Computed values

Compound; Symmetry; Functional; Mean nearest-neighbour (NN) distance of bromine for a coordination number of 2 [Å]
CdHg3I2Br6; Pmm2; PBE+D3(BJ); 2.672
Co2BrCl5; Amm2; rev-vdW-DF2; 2.380